DFT-r2SCAN predicts that the (010) surface of BAlN2 [Pmn21] (5.0 Å film) (remark: doubtful: it includes the strain energy of another functional's geometry) has a surface energy of 6.09 J/m2.